At the PET-MAD-S 1.6 (machine-learned potential) level, InPd4Ge [P-6m2, #187] shows a lowest q = 0 optical phonon frequency ν_opt (minus sign if imaginary) of -41.76 cm⁻¹.

According to EAM (force field), WTi [P21/m, #11] (+1.5% biaxial strain in the (001) plane, other dimensions held) has a lowest q = 0 optical phonon frequency ν_opt (minus sign if imaginary) of 91.82 cm⁻¹.